We ran LDA on triclinic PdFe$_2$Cu$_2$Ni$_2$ [P$\bar{1}$, no. 2] and found that its net magnetization is 0.96 μB/atom.